Calculated properties

Si(111), with one F on each top Si atom, etch step (*Si)3Si• + PF5(g) → (*Si)3SiF + PF4(g) (the dangling bond taking F from PF5), 1.15 nm² cell | transition-state theory on HSE06-D3(BJ)//r²SCAN+rVV10 with a CCSD(T) cluster correction (remark: this method missed its lab check on barriers; semilocal DFT tends to lower or remove radicals' barriers) | log10 of the rate constant of crossing the barrier in s⁻¹ (from the adsorbed state, 25 °C) -9.2 | log10 of the rate constant of crossing the barrier in s⁻¹ (from the adsorbed state, 250 °C) -0.1